Formula & Symmetry & System & Method & Remark & Result \\
\hline
Sr2Zn2GeSn & P-6m2 & Al substituting for Ge, 1 in 4 & SOGGA & - & density of states within about 0.4 eV of the Fermi energy 0.342 states/eV per atom \\
Mg$_2$Sn$_5$ (100) surface & P4/mbm & d$_{slab}$ = 5.2 Å & HSE & - & calculated band gap 0.00 eV \\
B$_2$S$_2$O$_9$ & - & free-standing 2D crystal & HSE12s & - & electron affinity χ 1.77 eV \\
Hf$_2$RuAu$_6$ (001) surface & C2/m & d$_{slab}$ = 6.2 Å & GGA-PBEsol & - & density of states within about 0.2 eV of the Fermi energy 0.659 states/eV per atom \\
VWFe$_2$ & - & (110) surface slab, ≈8 Å thick, Fe → Ru substitution at the outermost Fe sites & r²SCAN & - & density of states within about 0.2 eV of the Fermi energy 0.727 states/eV per atom \\
CaTaNO2 & I4/mcm & (100) surface, 8.1 Å film & HSE & - & nearest-neighbor distance averaged over all atoms 2.034 Å; slab thickness between the outermost nuclei 7.239 Å; separation of the closest pair of atoms 1.838 Å \\
Ta4N3 & Fmmm & - & GGA-PBEsol & - & cell volume per atom 11.6 Å³/atom \\
Zr3O2 & R-3c & (10-11) surface, 6.9 Å film & r²SCAN & - & work function φ 2.94 eV \\
NaBeSb & P6$_3$/mmc & $\mathrm{Si_{Sb}}$, site fraction 1/8 & HSEsol & - & calculated maximum bandgap in the neighbourhood of the Fermi energy 1.226 eV; calculated HOMO-LUMO gap 0.000 eV \\
WCo$_2$Ni & I4/mmm & - & GGA-PBEsol & - & cell volume per atom 11.3 Å³/atom \\
K$_2$AcBiSe$_4$ & P2/m & $\mathrm{Cu_{i}}^{0}$, 32 atoms per supercell, pure elements as reference & TM & doubtful: it includes the strain energy of another functional's geometry & E$_f$ 1.45 eV \\
ZrSeS & Imma & - & GFN1-xTB (tight binding) & - & B$_0$ 26 GPa \\
AgCuHgSiSe$_4$ & I$\bar{4}$ & $\mathrm{Ga_{Hg}}$, site fraction 1/4 & r2SCAN+D3(BJ)-ATM & - & calculated HOMO-LUMO gap 0.000 eV \\
Nb$_2$CuZn$_3$ (10$\bar{1}$0) surface & P6$_3$/mmc & d$_{slab}$ = 13.0 Å & r²SCAN & - & nearest-neighbor distance averaged over all atoms 2.545 Å; slab thickness between the outermost nuclei 11.87 Å; separation of the closest pair of atoms 2.438 Å \\
Ti$_2$TaNbO$_8$ (001) surface & Immm & d$_{slab}$ = 10.1 Å & GGA-PBEsol & - & magnetic moment per atom 0.11 μB/atom \\
Co8Pt3 & C2/m & - & r²SCAN & - & cell volume per atom 12.2 Å³/atom \\
zinc silicate-V & - & $\mathrm{Ge_{Si}}$, site fraction 1/4 & PBEsol+D3(BJ) & doubtful: it includes the strain energy of another functional's geometry & substitutional energy 3.36 eV \\
ZrMoS$_2$Te$_2$ & Cm & $\mathrm{Ta_{Zr}}$, doped with 25% tantalum & rev-vdW-DF2 & - & density of states within about 0.4 eV of the Fermi energy 0.631 states/eV per atom \\
Al$_6$BP$_7$ & R3m & $\mathrm{V_{Al}}^{0}$ (site 2 of 6), supercell of 42 atoms & HSE & - & calculated HOMO-LUMO gap 0.000 eV \\
SrCrNiP2 & I-4m2 & (100) surface, 3.8 Å film & GGA-PBEsol & - & work function φ 4.25 eV \\
Cd4SeTe3 & Pc & As substituting for Te (site 2 of 3), 1 in 12 & r²SCAN & - & lattice parameter along the a axis 7.854 Å; cell parameter along the b axis 9.104 Å; unit-cell parameter c 7.846 Å; average distance from the dopant site to its 4 nearest neighbors 2.595 Å; relative change in mean atomic volume -1.545 % \\
Y$_2$NiIn (110) surface & P4/mmm & d$_{slab}$ = 9.6 Å & r²SCAN & - & surface energy γ 0.97 J m-2 \\
Ba3CoTa2O9 & P-3m1 & Sn substituting for Ta, 1 in 4 & GGA-PBEsol & - & largest on-site spin moment 2.775 Bohr magnetons \\
Zr3Ir2AuAl3 & P-62m & - & r²SCAN & - & calculated band gap 0.00 eV \\
Hf3Zr6N & Cmc21 & C substituting for N, 1 in 4 & rev-vdW-DF2 & doubtful: it includes the strain energy of another functional's geometry & substitutional energy 2.47 eV \\
PdCo$_2$Ge$_2$ (101) surface & P4/mbm & d$_{slab}$ = 8.8 Å & r²SCAN & doubtful & work function φ 4.62 eV \\
CsRbMg$_2$Bi$_2$ & P4mm & $\mathrm{V_{Bi}}^{0}$ (site 2 of 2), supercell of 48 atoms & HISS & - & largest on-site spin moment 0.027 Bohr magnetons \\
CuInSnTe$_3$Se & P1 & - & r²SCAN & - & mixing energy relative to CuInSnTe$_4$ and CuInSnSe$_4$ in the I$\bar{4}$ structure 7.682 meV/atom \\
MgZnSn$_6$O$_8$ & - & free-standing 2D crystal & HSEsol & doubtful & electron affinity χ 2.23 eV \\
Zn$_7$S$_4$Se$_3$ & R3 & $\mathrm{As_{Se}}$, site fraction 1/6 & N12 & - & substitutional energy 2.35 eV \\
MgSc$_2$Fe (110) surface & P4/mmm & d$_{slab}$ = 11.0 Å & HSEsol & - & work function φ 3.52 eV \\
Zr$_2$S$_3$Se & Pmn2$_1$ & - & r²SCAN & - & calculated band gap 1.10 eV \\